With HSE06, we obtain for FrKAg2Te2 [P-3m1] a volume of 35.9 Å³/atom. With HSE06, we obtain for Ti6HfNb2In3 [Cmmm] (ε_biax = +1.2% in the (001) plane) a volume of 18.9 Å³/atom. With optB88-vdW, we obtain for Nb3VSn2 [Amm2] (same cell size and shape as HfNb3Sn2) an electronic DOS in a window of about ±0.2 eV centered on the Fermi energy of 0.569 states/eV per atom. Calculations on InAl2NAs2 [P3m1] (ε_biax = -1.5% in the (0001) plane) with r2SCAN yield a volume of 19.7 Å³/atom. With HSE06, we obtain for Mg3ZnO4 [P-43m] a calculated E_gap of 4.34 eV. With r2SCAN, we obtain for RuGa2 [I4/mmm] a volume of 14.0 Å³/atom. With HSE06, we obtain for Ag5BrI4 [I4/mmm] (ε_biax = +2% in the (110) plane) a calculated lowest direct bandgap of 3.258 eV. With PET-MAD-S 1.6 (machine-learned potential), we obtain for MoWS6 [C2/m] an elastic-constant Debye temperature T_D of 410.1 K.